{"formula": "180° polarization domain wall on the (010) plane of orthorhombic ZrO2 (space group No. 29, Pca2_1)", "case": "with the tetragonal pattern kept and the polar layers shifted by half a cell, at -1% biaxial strain across the polar axis", "xc": "LDA on r2SCAN+rVV10 geometries", "remark": "not checked against measurements", "areal energy density of the domain wall [mJ/m²]": 287.2, "rigid-wall hopping barrier for one step, O staying in its cation tetrahedron [mJ/m²]": 24.7}
{"formula": "the 180° domain wall on (010) in polar orthorhombic (Pca21) Hf0.5Zr0.5O2", "case": "with the tetragonal pattern kept and the polar layers in register, cations ordered in planes that alternate along c, at -2% biaxial strain across the polar axis", "xc": "HSE06 on r2SCAN+rVV10 geometries", "remark": "not checked against measurements", "areal energy density of the domain wall [mJ/m²]": 389, "rigid-wall hopping barrier for one step, O staying in its cation tetrahedron [mJ/m²]": 29.0}
{"formula": "the 180° domain wall on (31-40) in wurtzite GaN", "case": "an IDB* with a kink every 3½ cells, whose step moves those kinks, at -4% biaxial strain across the polar axis", "xc": "HSE06 on r2SCAN+rVV10 geometries", "remark": "not checked against measurements", "areal energy density of the domain wall [mJ/m²]": 430.2, "domain-wall migration barrier per unit area [mJ/m²]": 215.7}
{"formula": "180° polarization domain wall on the (010) plane of orthorhombic HfO2 (space group No. 29, Pca2_1)", "case": "with the tetragonal pattern kept and the polar layers shifted by half a cell, strained across the polar axis by 0% along a and -1.5% along b", "xc": "r2SCAN+rVV10", "remark": "not checked against measurements", "areal energy density of the domain wall [mJ/m²]": 447.2, "rigid-wall hopping barrier for one step, O staying in its cation tetrahedron [mJ/m²]": 91.3, "zero-barrier field for whole-wall motion (T = 0 K, oxygen remaining in its tetrahedral cation cage) [MV/cm]": 4.7, "difference in polarization between the two sides of the wall, O staying in its cation tetrahedron [μC/cm²]": 113.0, "excess thickness due to the domain wall [pm]": 10}
{"formula": "the 180° domain wall on (10-10) in R3c LiTaO3", "case": "the X wall, at +2% biaxial strain across the polar axis", "xc": "r2SCAN+rVV10", "remark": "not checked against measurements; the cell's two walls differ", "areal energy density of the domain wall [mJ/m²]": 80.3, "domain-wall migration barrier per unit area [mJ/m²]": 9.5, "threshold field for barrier-free displacement of the whole domain wall at 0 K [MV/cm]": 1.4}
{"formula": "180° domain boundary on (10-10) in wurtzite AlP", "case": "the zigzag inversion boundary IDB*, at -3% biaxial strain across the polar axis", "xc": "r²SCAN", "remark": "not checked against measurements", "areal energy density of the domain wall [mJ/m²]": 243.3, "domain-wall migration barrier per unit area [mJ/m²]": 539.7, "ΔP (across the wall) [μC/cm²]": 197.1}
{"formula": "180° domain boundary on (10-10) in wurtzite Ga0.917In0.083N", "case": "the zigzag inversion boundary IDB*, one random arrangement of 216 sites", "xc": "r2SCAN+rVV10", "remark": "not checked against measurements", "areal energy density of the domain wall [mJ/m²]": 319, "average domain wall migration barrier per unit area for a one-step advance of a flat wall [mJ/m²]": 572}
{"formula": "the 180° domain wall on (100) in tetragonal PbTiO3", "case": "at -2% biaxial strain across the polar axis", "xc": "HSE06 on r2SCAN+rVV10 geometries", "remark": "not checked against measurements", "areal energy density of the domain wall [mJ/m²]": 336.2}
{"formula": "180° polarization domain wall on the (110) plane of orthorhombic Hf0.75Zr0.25O2 (space group No. 29, Pca2_1)", "case": "with the tetragonal pattern kept and the polar layers shifted by half a cell, cations ordered with one Zr in each 12-atom cell", "xc": "r2SCAN+rVV10", "remark": "not checked against measurements; the cell's two walls differ", "areal energy density of the domain wall [mJ/m²]": 426.4, "rigid-wall hopping barrier for one step, O staying in its cation tetrahedron [mJ/m²]": 31.8, "zero-barrier field for whole-wall motion (T = 0 K, oxygen remaining in its tetrahedral cation cage) [MV/cm]": 2.1}
{"formula": "180° domain boundary on (10-10) in wurtzite ZnO", "case": "the zigzag inversion boundary IDB*, at +3% biaxial strain across the polar axis", "xc": "r2SCAN+rVV10", "remark": "not checked against measurements", "areal energy density of the domain wall [mJ/m²]": 144.2, "domain-wall migration barrier per unit area [mJ/m²]": 142.7, "threshold field for barrier-free displacement of the whole domain wall at 0 K [MV/cm]": 12, "ΔP (across the wall) [μC/cm²]": 143.5}
{"formula": "180° domain boundary on (31-40) in wurtzite AlN", "case": "an IDB* with a kink every 3½ cells, whose step moves those kinks, at -3% biaxial strain across the polar axis", "xc": "GGA-PBEsol", "remark": "not checked against measurements", "areal energy density of the domain wall [mJ/m²]": 324.7, "domain-wall migration barrier per unit area [mJ/m²]": 187.1, "ΔP (across the wall) [μC/cm²]": 297.9}
{"formula": "180° domain boundary on (21-30) in wurtzite CdS", "case": "an IDB* with a kink every 2½ cells, whose step moves those kinks, at -3% biaxial strain across the polar axis", "xc": "r²SCAN", "remark": "not checked against measurements", "areal energy density of the domain wall [mJ/m²]": 148.2, "domain-wall migration barrier per unit area [mJ/m²]": 84.0, "ΔP (across the wall) [μC/cm²]": 117.2}
{"formula": "180° domain boundary on (31-40) in wurtzite SiC", "case": "an IDB* with a kink every 3½ cells, whose step moves those kinks, at +4% biaxial strain across the polar axis", "xc": "HSE06 on r2SCAN+rVV10 geometries", "remark": "not checked against measurements", "areal energy density of the domain wall [mJ/m²]": 430, "domain-wall migration barrier per unit area [mJ/m²]": 244.1}
{"formula": "180° domain wall on the (100) plane in tetragonal BaTiO3", "case": "at -1% biaxial strain across the polar axis", "xc": "r²SCAN", "remark": "not checked against measurements", "areal energy density of the domain wall [mJ/m²]": 18.6, "domain-wall migration barrier per unit area [mJ/m²]": 98.2, "ΔP (across the wall) [μC/cm²]": 91.2}
{"formula": "the 180° domain wall on (010) in polar orthorhombic (Pca21) Zr0.911Si0.089O2", "case": "with the tetragonal pattern reversed and the polar layers in register, which is locally Pbca, one random arrangement of 168 sites", "xc": "LDA on r2SCAN+rVV10 geometries", "remark": "not checked against measurements; a lower form on the path isn't counted", "areal energy density of the domain wall [mJ/m²]": 11}
{"formula": "90° (011) domain wall with head-to-tail polarization in ferroelectric Pca2_1 Zr0.75Hf0.25O2", "case": "a twin that exchanges b and c, by the operation (-a,c,b), cations ordered with one Hf in each 12-atom cell", "xc": "LDA on r2SCAN+rVV10 geometries", "remark": "not checked against measurements", "areal energy density of the domain wall [mJ/m²]": 528.7, "rigid-wall hopping barrier for one step, O staying in its cation tetrahedron [mJ/m²]": 137.6}
{"formula": "180° domain boundary on (21-30) in wurtzite BN", "case": "an IDB* with a kink every 2½ cells, whose step moves those kinks, at -4% biaxial strain across the polar axis", "xc": "HSE06 on r2SCAN+rVV10 geometries", "remark": "not checked against measurements", "areal energy density of the domain wall [mJ/m²]": 1111.0, "domain-wall migration barrier per unit area [mJ/m²]": 734.2}
{"formula": "the 180° domain wall on (10-10) in wurtzite Al0.833Ca0.083Hf0.083N", "case": "the zigzag inversion boundary IDB*, one random arrangement of 216 sites", "xc": "PBEsol on r2SCAN+rVV10 geometries", "remark": "not checked against measurements", "areal energy density of the domain wall [mJ/m²]": 183, "average domain wall migration barrier per unit area for a one-step advance of a flat wall [mJ/m²]": 366}